Calculated properties

PBEsol run on AlGa3Te2SeS, isolated sheet finished: energy of mixing from Ga4Te2SeS and Al4Te2SeS as such sheets = -3.695 meV/atom